[PBE with spin-orbit coupling in second variation] Co4Ni in R-3m: anisotropy constant K in PBE = 0.40 MJ/m³, anisotropy energy per magnetic atom in PBE = 0.027 meV, orbital moment of the most magnetic atom in PBE = 0.090 μB
[r²SCAN] Li3GaAl2O6 in C2/m: electronic permittivity by r2SCAN = 3.09
[r²SCAN] Na2NiTiO4 in Pmma: net moment = 0.00 μB per atom
[r²SCAN] NaCuNiF6 in R3: volume = 11.8 Å³ per atom
[r²SCAN+U] Sr2NiSbO6 in I4/m: largest atomic moment = 1.15 μB, magnetisation = 0.10 T, lead of parallel spins over the best other order = 10 meV per magnetic atom
[r²SCAN] Pr2BeMnO6 in R-3: energy of formation = -2.99 eV per atom
[r²SCAN+U] BaThTi2O6 in P-1: largest atomic moment = 0.67 μB, magnetisation = 0.00 T, lead of parallel spins over the best other order = -1.5 meV per magnetic atom
[r²SCAN] Na2BeSiO4 in C2221: energy of formation = -2.67 eV per atom
[r²SCAN with spin-orbit coupling] Hg2TeS in P3221: Rashba coefficient of the conduction edge in r2SCAN = 0.16 eV Å, share of the conduction edge's spins on one axis in r2SCAN = 48 %, overall share of the conduction edge's spins on one axis in r2SCAN = 46 %, valley splitting of the valence edge in r2SCAN = 0.000 meV
[r²SCAN] NaCuMnS2 in P4/nmm: largest atomic moment = 3.73 μB, magnetisation = 0.00 T, size of the spin polarisation at Fermi level = 0.0 %, lead of parallel spins over the best other order = -463 meV per magnetic atom
[HSE06] CsHgOBr in Pnma: theoretical band gap = 3.58 eV
[HSE06] W2O3Cl4 in Pnnm: theoretical band gap = 0.00 eV